1. lanthanum disilicate (011) (P21/c) on zinc selenide (110) (F-43m): r2SCAN+rVV10 work of separation 0.59 J/m², shortest distance across 1.99 Å, interface dipole -1.21 eV
2. hafnium monosilicide (111) (FeB type) with a tantalum (110) overlayer: r2SCAN+rVV10 (remark: this method failed its lab check) work of separation 3.88 J/m², work of adhesion (at most twice the metal's surface energy) 3.88 J/m², contact angle 69 degrees
3. strontium pyroniobate (010) (Cmc21) covered by Mg3NF3 (100) (Pm-3m): r2SCAN+rVV10 with HSE06 band edges valence offset (film less substrate) 2.08 eV, conduction offset (film less substrate) 3.51 eV
4. lutetium oxide (100) (Ia-3) covered by Ba2ZrS4 (001) (I4/mmm): r2SCAN+rVV10 with HSE06 band edges valence offset (film less substrate) 1.34 eV, conduction offset (film less substrate) -3.02 eV